| crystal | symmetry | system | functional | remark | result |
|---|---|---|---|---|---|
| TaAs | I41md | +1.5% uniaxial strain along [001], other dimensions held | r2SCAN | - | average nearest-neighbor distance ⟨dNN⟩ 2.626 Å; shortest Ta–neighbor distance in the first coordination shell 2.626 Å; longest Ta bond length in the first coordination shell 2.627 Å |
| CuNa₂O₂Rb | I4/mmm | on the lattice of CsNa2CuO2 | PBEsol | - | average nearest-neighbor distance ⟨dNN⟩ 2.216 Å; mean distance d_avg of the 22 nearest atoms from the Rb site 3.460 Å |
| Cu₂InO₄Sc | P2/m | on the lattice of Cu2InAlO4 | r2SCAN | - | average nearest-neighbor distance ⟨dNN⟩ 1.851 Å; mean distance d_avg of the 6 nearest atoms from the Sc site 2.051 Å |
| AuGaSSe | R3m | on the lattice of InGaSSe | r²SCAN+D3(BJ) | - | average nearest-neighbor distance ⟨dNN⟩ 2.413 Å; mean distance d_avg of the 4 nearest atoms from the Au site 2.412 Å |
| Pt | Fm-3m | +3% uniaxial strain along [111], other dimensions held | r2SCAN | - | average nearest-neighbor distance ⟨dNN⟩ 2.786 Å; shortest Pt–neighbor distance in the first coordination shell 2.786 Å; longest Pt bond length in the first coordination shell 2.842 Å |
| Cl₆Li₂RbY | R-3 | +5.4% shear strain between [0001] and [1-100] | HSE06 | - | average nearest-neighbor distance ⟨dNN⟩ 2.613 Å; shortest Cl–neighbor distance in the first coordination shell 2.528 Å; longest Cl bond length in the first coordination shell 2.723 Å |
| CoNi₂Ru₃ | Pmmm | on the lattice of Fe3CoNi2 | PBEsol | - | average nearest-neighbor distance ⟨dNN⟩ 2.470 Å; mean distance d_avg of the 12 nearest atoms from the Ru site 2.479 Å |
| PbSn4S5 | C2/m | on the lattice of PbSn4Se5 | r2SCAN | - | average nearest-neighbor distance ⟨dNN⟩ 2.788 Å; mean distance d_avg of the 6 nearest atoms from the S site 3.029 Å |
| AsO₅Ta | P4/nmm | -1.2% uniaxial strain along [110] | r2SCAN | doubtful: two programs disagree under PBEsol | average nearest-neighbor distance ⟨dNN⟩ 1.717 Å; shortest O–neighbor distance in the first coordination shell 1.670 Å; longest O bond length in the first coordination shell 2.144 Å |
| Hg₃Se₇Zn₄ | R3 | on the lattice of Cd3Zn4Se7 | HSE06 | - | average nearest-neighbor distance ⟨dNN⟩ 2.506 Å; mean distance d_avg of the 4 nearest atoms from the Hg site 2.655 Å |
| N₂OTi₂ | I4/mmm | on the lattice of Hf2N2O | r2SCAN | - | average nearest-neighbor distance ⟨dNN⟩ 2.011 Å; mean distance d_avg of the 5 nearest atoms from the Ti site 2.095 Å |
| AgSe₂Y | P3m1 | on the lattice of YAgS2 | r2SCAN | - | average nearest-neighbor distance ⟨dNN⟩ 2.564 Å; average distance from the Se site to its first coordination shell 2.690 Å |
| GeHfO₈Pb₂ | Cmm2 | on the lattice of HfSn2GeO8 | r2SCAN | - | average nearest-neighbor distance ⟨dNN⟩ 1.945 Å; mean distance d_avg of the 6 nearest atoms from the Pb site 2.112 Å |
| SrAl2Si2O8 | P-3 | on the lattice of BaAl2Si2O8 | HSE06 | - | average nearest-neighbor distance ⟨dNN⟩ 1.725 Å; mean distance d_avg of the 6 nearest atoms from the Sr site 2.741 Å |
| Al₂B₂O₇Sr | R32 | on the lattice of CaAl2B2O7 | r2SCAN | - | average nearest-neighbor distance ⟨dNN⟩ 1.527 Å; mean distance d_avg of the 6 nearest atoms from the Sr site 2.463 Å |
| Mg2ZnO3 | I4/mmm | +2.4% uniaxial strain along [110], other dimensions held | r2SCAN | - | average nearest-neighbor distance ⟨dNN⟩ 2.102 Å; shortest Zn–neighbor distance in the first coordination shell 2.114 Å; longest Zn bond length in the first coordination shell 2.164 Å |